First-principles data

amorphous SiO$_2$ with an orthorhombic Hf$_{0.5}$Zr$_{0.5}$O$_2$(100) overlayer, O atom (bonded to 2 Si at 1.59 Å with an angle of 145°; 4.7 Å from the defect's centre; 5.8 Å into the amorphous SiO2 from the other interface) at an O vacancy (charge 0; 3.0 Å into the amorphous SiO2 from the interface) in a stack
functional: r²SCAN ΔSCF on HSE06 geometries
remark: atoms' shifts narrowly missed their lab check; one small model of the interface; the alloy is an ordered stand-in; includes this model's interface dipole
O 1s core-level binding-energy shift relative to the mean line inside the defect-free orthorhombic Hf$_{0.5}$Zr$_{0.5}$O$_2$: 1.73 eV